crystal & symmetry & case & method & remark & result \\
\hline
amorphous InGaZnO4 & - & In atom (neighbours O at 2.07, 2.12, 2.12 and 2.27 Å; H at 1.80 Å; nearest metal Zn at 2.99 Å; 1.8 Å from the defect) at an O vacancy holding one H (charge 0; as H on metal; the missing O was bonded to 3 In; nearest metals In at 2.0 Å, In at 2.2 Å, In at 2.3 Å, Zn at 3.1 Å and In at 3.1 Å) & r2SCAN & not checked against measurements; a learned potential made the glass; the structure isn't a minimum in HSE06; it may ionize in a larger cell; this method's Ga and In couplings were 30 to 70% too small in two measured radicals; the isotropic part lacks core polarization; this form is never the stable one in HSE06 & isotropic ¹¹⁵In hyperfine coupling -105 MHz; principal ¹¹⁵In hyperfine value (smallest in size) -95.0 MHz; principal ¹¹⁵In hyperfine value (middle in size) -109 MHz; principal ¹¹⁵In hyperfine value (largest in size) -111 MHz \\
initially bare α-Al2O3(1-102), after adsorbing 4.1 HF per nm² & - & 1.22 nm² cell & RPBE//r2SCAN+rVV10 & - & shift of the vacuum level from the unmodified surface (against the potential deep in the slab) 1.38 eV \\
GaSb & F-43m & recoiling Ga atom, bonded to 4 Sb, 144-atom cell at 0 K, kicked along [0.27 -0.77 1], 48° from pointing at a bonded neighbour, on a line that passes 1.1 Å from the Ga atom 4.2 Å ahead, one trajectory after a recoil of 7.57 eV & r2SCAN molecular dynamics & - & distance of the struck atom from its site (at 59.82 fs) 2.18 Å; distance of the struck atom from its site (at 88.35 fs) 2.92 Å; distance of the struck atom from its site (at 135.44 fs) 3.70 Å; distance of the struck atom from its site (at 195.44 fs) 4.20 Å; distance of the struck atom from its site (at 292.94 fs) 4.94 Å; distance of the struck atom from its site (at 435.44 fs) 5.36 Å \\
gaseous WF3 & - & name: tungsten trifluoride & G0W0@ωB97X-D3(BJ)//ωB97X-D3(BJ) & not checked against measurements; a ground state's spin is unsure & binding energy of occupied level 1 (counted from the highest, with levels of like energy grouped) 9.0 eV; binding energy of occupied level 2 (counted from the highest, with levels of like energy grouped) 10.0 eV; binding energy of occupied level 3 (counted from the highest, with levels of like energy grouped) 15.3 eV; binding energy of occupied level 4 (counted from the highest, with levels of like energy grouped) 15.6 eV; binding energy of occupied level 5 (counted from the highest, with levels of like energy grouped) 16.2 eV; binding energy of occupied level 6 (counted from the highest, with levels of like energy grouped) 16.8 eV \\
Si & - & pair made of a substitutional Pt impurity and a substitutional S impurity, charge -1, spin 1/2, about Cs symmetry, nucleus: Si with 4 Si at 2.36 to 2.39 Å, 4.03 Å from the atom with the most spin, mean of 2 alike & DD-PBE0 on HSE06 geometries & this charge is never the stable one; rough, as it's sensitive to the k-mesh; the isotropic part lacks core polarization & isotropic ²⁹Si hyperfine coupling a -11.0 MHz; axial ²⁹Si hyperfine coupling b (A∥ = a + 2b) -2.20 MHz \\
single-layer Bi$_2$Se$_3$ on top of polar single-layer α-In$_2$Se$_3$ & - & 1×1 overlayer on a 1×1 polar layer strained to match it, going from the state polarized away from Bi$_2$Se$_3$ to the state polarized toward it & optB86b-vdW & not checked against measurements & change in the electrostatic potential step (vacuum above minus below) 2.115 V \\
α-cristobalite SiO$_2$(101) with 4.9 single Si-OH groups per nm² & - & reaction O-Ga(NMe2)2* + H → O-Ga(NMe2)(NMeCH2)* + H2 (hydrogen abstraction by a radical; following O-H* + Ga(NMe2)3 → O-Ga(NMe2)2* + HNMe2; the grafted Ga is bonded to one O and one OH of the surface), 1.63 nm² supercell & ωB97M-V//r2SCAN+rVV10 & not checked against measurements; includes a rearrangement after desorption & desorption energy of the gaseous product -0.07 eV \\
anatase O$_2$Ti & - & Co atom occupying a Ti lattice site, spin state with total moment 3 μB for defect charge +2 and 2 μB for defect charge +1, metastable form of the defect at charge +2 & r2SCAN & the same atoms are lower as another defect; such values missed their lab check & effective phonon energy (charge +2, along the +2/+1 configuration coordinate) 33 meV; relaxation energy (charge +1, from the geometry of charge +2) 0.71 eV; Huang Rhys factor (charge +1, from the geometry of charge +2) 14; effective phonon energy (charge +1, along the +2/+1 configuration coordinate) 39 meV; emission width at 0 K (electron capture at charge +2) 0.49 eV \\
amorphous In-Ga oxide (In:Ga = 1:1) & - & Ga atom (bonded to 5 O; 3.01 Å from the defect) at an O vacancy holding two H (charge 0; as two H on metals; the missing O was bonded to 2 In and 1 Ga; nearest metals Ga at 1.7 Å, In at 2.2 Å, In at 2.2 Å, In at 3.6 Å and Ga at 3.7 Å) & HSE06 on r2SCAN geometries & such values missed their lab check; a learned potential made the glass & quadrupole coupling C_Q of ⁷¹Ga 9.4 MHz \\
zinc-blende SiGe & F-43m & interstitial Co, an ordered alloy, charge +1, spin 1, about Td symmetry, nucleus: Si with 4 Ge at 2.40 to 2.44 Å and 1 Co at 2.45 Å, 2.45 Å from the atom with the most spin, mean of 4 alike & HSE06 & the isotropic part lacks core polarization & principal ²⁹Si hyperfine value (smallest in size) -4.19 MHz; principal ²⁹Si hyperfine value (middle in size) -6.28 MHz; principal ²⁹Si hyperfine value (largest in size) -6.28 MHz \\
Cl penetration into Ti(0001) & - & Cl coverage 1.9 atoms/nm², from the most stable surface site to the most stable subsurface site up to 2.15 Å deep & rev-vdW-DF2 + harmonic transition-state theory & not checked against measurements; magnetic, but relaxed without spin & log10 of the rate constant in s⁻¹ (200 °C) -22.0; log10 of the rate constant in s⁻¹ (300 °C) -16.1; log10 of the rate constant in s⁻¹ (400 °C) -11.9 \\
W & #223 & diffusion of interstitial Li & r2SCAN & not checked against measurements; activation energies built on it missed their lab check & migration barrier (in all three dimensions) 0.26 eV \\
indium gallium oxide (amorphous, 1 In per 5 Ga) & - & O atom (bonded to 1 In and 2 Ga at 1.91 to 2.06 Å), defect-free quenched configuration #5 & HSE06 on r2SCAN geometries & such values missed their lab check; a learned potential made the glass & quadrupole coupling C_Q of ¹⁷O 5.15 MHz \\
aqueous [Ce(C2O4)(H2O)7]⁺ & - & capped square antiprismatic, doublet, ligand bound by 2 carboxyl O; ligand, in any protonation state: oxalate & B3LYP-D4/C-PCM with no outer waters & - & highest harmonic wavenumber 3842 cm-1 \\
GaN(0001), with three Cl for every four top Ga atoms & - & one impact of a neutral 15 eV Ar atom, incident along the normal, aimed at a point 0.1 Å from the highest atom, which is Cl, on a line that passes 0.13 Å from Cl 2.1 Å above the top and 0.40 Å from Ga at the top, slab at 0 K, depths below the host's highest atom, negative above it & r2SCAN molecular dynamics & one trajectory, not a mean & distance from the projectile to its nearest atom (at 76.6 fs) 3.27 Å; distance from the projectile to its nearest atom (at 95.7 fs) 3.83 Å; distance from the projectile to its nearest atom (at 115.4 fs) 4.07 Å \\
Mo–O bond cleavage in MoO$_2$(OH)-OMoO$_2$OH (a cluster model of MoO$_3$) by HF in aqueous solution & - & no further explicit waters, etchant at 1 mol/L, a path on which the metal first binds the new group & LC-ωPBE-D3(BJ)/SMD//B3LYP-D4 & this method missed its lab check; includes the metal's uptake of water; the metal may hold too few waters; forms with a further bridge, which can be much lower, were left out & Gibbs energy of the reactant complex relative to the separated reactants (25 °C) 14.4 kJ/mol; Gibbs energy of the first transition state relative to the separated reactants (Mo-F forms and H transfer, 25 °C) 42.3 kJ/mol; Gibbs energy of the intermediate relative to the separated reactants (with the bond whole and a new group other than water on the metal, 25 °C) -18.9 kJ/mol; Gibbs energy of the second transition state relative to the separated reactants (Mo-O breaks, 25 °C) 16.3 kJ/mol; Gibbs energy of the product complex relative to the separated reactants (25 °C) 9.8 kJ/mol \\
single-layer PtSe$_2$ stacked on polar single-layer CuGaP$_2$Se$_6$ & - & polar layer strained to fit √3×√3 on 1×1 cells rotated by 30°, upon reversing its dipole from pointing away from PtSe$_2$ to pointing toward it & HSE06-D3(BJ) on r2SCAN+rVV10 geometries & not checked against measurements & change in the electrostatic potential step (vacuum above minus below) 0.765 V \\
reaction Ni(CH2CHCH2)Cp(g) + 44/5 O2(g) → Ni(s) + 8 CO2(g) + 17/5 H2(g) + 8/5 H2O(g) & - & - & optB88-vdW//rev-vdW-DF2 & this method missed its lab check, putting depositions too far uphill & electronic reaction energy -36.80 eV; reaction free energy with each gas at 1 bar (200 °C) -38.64 eV; reaction free energy with each gas at 1 bar (300 °C) -38.96 eV; reaction free energy with each gas at 1 bar (400 °C) -39.30 eV \\
amorphous In-Ga-Zn oxide (In:Ga:Zn = 5:1:6) & - & In atom (bonded to 5 O at 2.08 to 2.15 Å), defect-free, quenched sample 5 & HSE06 on r2SCAN geometries & such values missed their lab check, which had only other elements; a learned potential made the glass & quadrupole coupling C_Q of ¹¹⁵In 257 MHz \\
hydroxylated wurtzite ZnO(0001), with 5.6 bridging OH per nm² & - & recoil ejection of Zn from the surface, kick along the outward normal to the Zn atom, which has 4 Zn-O bonds to the surface and lies 2.37 Å below the highest atom, 1.08 nm² cell at 0 K, one trajectory after a recoil of 12.24 eV, the departing fragment being the kicked atoms with any ligands that hung on them, less any that have broken away & r2SCAN molecular dynamics & - & greatest force pulling the departing fragment back 5.83 eV/Å; rise of the departing fragment at the greatest force 0.94 Å \\
HBr on clean tetragonal SrTiO$_3$(001) with an outermost TiO$_2$ layer & - & 0.83 intact molecules per nm² & r2SCAN+rVV10 & the real surface's reconstruction is left out; at best metastable, as a reacted form is lower in r2SCAN+rVV10 & shortest bond from adsorbate Br to surface Ti 2.88 Å; largest change in Br-H bond length on adsorption 0.006 Å \\
product complex of the gas-phase protolysis Pt(MeCp)(CH3)3 + CH3SH → Pt(CH3S)(CH3)3 + MeCpH & - & singlet; MeCpH: 1-methylcyclopentadiene & PBE0-D3(BJ)//ωB97X-D3(BJ) & not checked against measurements & enthalpy at 298 K relative to the separated reactants -3.7 kJ/mol \\
aminated monoclinic HfO2(001), with 3.8 bridging NH2 and 3.8 bridging OH per nm², then modified (added HCl: 1.9 per nm²) & - & recoil ejection of HfCl from the surface, kick along the outward normal to the group HfCl as a whole with ligands that it shared with its neighbours, which has 6 Hf-O and 1 Cl-Hf bonds to the surface and whose Hf lies 3.18 Å below the highest atom, 1.06 nm² cell at 0 K & r2SCAN & - & mean length of its Hf-O bonds to the surface (before the kick) 2.14 Å; length of its Cl-Hf bond to the surface (before the kick) 2.62 Å; Hf-Cl bond length within the group (before the kick) 2.77 Å; total Bader charge of the group (before the kick) 1.88 e; Bader charge of the kicked Hf (before the kick) 2.60 e; mean Bader charge of the Hf bonded to it (before the kick) 2.61 e \\
CH$_3$CH(CH$_2$)CH$_3$-precovered (3.6 nm⁻²), Al-terminated Al$_3$Ta(110) with adsorbed TaI$_5$ & - & supercell area of 1.4 nm² & r2SCAN+rVV10//rev-vdW-DF2 & the same calculation in rev-vdW-DF2 missed its lab check on clean surfaces; the layer rearranges into a higher form than its reference, and a lower one may exist & adsorption energy (negative if bound) -0.66 eV \\
AlN & - & pair made of a Ca atom occupying an Al lattice site and a Si atom occupying an Al lattice site, +1 charge state, S = 1/2, symmetry close to C1 & HSE06 & - & net spin on all the Al atoms -0.01 electrons; net spin on all the Ca atoms 0.05 electrons; net spin on all the N atoms 0.96 electrons; net spin on all the Si atoms 0.00 electrons \\
C & Fd-3m & Ag on C's site, charge -2, spin 1/2, about Cs symmetry & r2SCAN on HSE06 geometries & - & net spin on all the Ag atoms 0.21 electrons; net spin on all the C atoms 0.79 electrons \\
Ge(110) covered with hydrogen except at the reacting site & - & band of the symmetric stretch of H bonded to B and Ge (one mode per cell) at the reacting site after the step B2H6(g) → BH3* + BH3(g) (at two bonded surface atoms (bare Ge and bare Ge)), 1.4 nm² surface cell & PBEsol & the product may have lower forms & harmonic wavenumber 1761 cm-1 \\
N replacing O near the interface of an amorphous HfO$_2$ layer on amorphous InGa$_3$Zn$_2$O$_8$ & - & 0.6 Å deep in the a-InGa$_3$Zn$_2$O$_8$ layer measured from interface 1, bonded to 1 Ga, 1 Hf and 1 Zn & HISS & one site in one model; a metastable level in HSE06; includes a wider rearrangement of the stack; not converged with the cell's size; the same calculation in HSE06 missed its lab check & transition level above valence band of amorphous InGa3Zn2O8 (+4/+3) 2.59 eV \\
gaseous LaCl2(OtBu) & - & name: (tert-butoxo)dichlorolanthanum & ωB97M-V//ωB97X-D3(BJ) & not checked against measurements & vertical ionization energy 9.87 eV; adiabatic ionization energy 9.03 eV; vertical electron affinity 0.84 eV; adiabatic electron affinity 0.94 eV; anion vertical detachment energy 1.08 eV \\
one Ru adatom at the A step of Re(0001), the step with a square microfacet & - & - & RPBE & the same calculation in r2SCAN+rVV10 missed its lab check on barriers & hopping barrier on the upper terrace 0.581 eV; hopping barrier along the step's foot 1.147 eV; barrier for descending the step by a hop, from its upper edge 1.015 eV; Ehrlich-Schwoebel barrier by a hop (descent saddle less terrace saddle) 0.255 eV; barrier for descending the step by exchange, from its upper edge 0.873 eV; Ehrlich-Schwoebel barrier by exchange (descent saddle less terrace saddle) 0.113 eV \\
interstitial O near the interface of amorphous HfO2 on amorphous InGaZnO4 & - & 1.1 Å into the amorphous HfO2 from interface 2, bonded to 1 Hf + 1 O + 1 Zn at charge +2, bonded to 3 Hf at charge -2, Fermi level at the VBM of amorphous InGaZnO4, against O2 molecules & r2SCAN & one site in one model; not checked against measurements & formation energy (charge 0) 0.87 eV; formation energy (charge -1) 2.69 eV; formation energy (charge -2) 3.75 eV \\
amorphous In-Zn oxide (In:Zn = 1:1) & - & O atom (bonded to 2 In and 2 Zn; 3.36 Å from the defect) at interstitial H (charge -1; as a hydroxyl; nearest metals In at 2.2 Å, Zn at 2.3 Å, Zn at 2.3 Å, Zn at 2.5 Å and Zn at 2.8 Å) & HSE06 on r2SCAN geometries & such values missed their lab check; a learned potential made the glass; it may ionize in a larger cell; metals trap two of the electrons, and in HSE06 such forms are almost never as stable as charge +1 & quadrupole coupling C_Q of ¹⁷O 4.59 MHz \\